First-principles data

- Y_Mo–V_Te complex in free-standing monolayer 2H-MoTe2: DFT-HSE06 (remark: such sites, shapes and spins missed their lab check) distance from Y to the nearest Te atom, charge state q = -2 2.93 Å, Bader charge on Y (q = -2) 1.67 e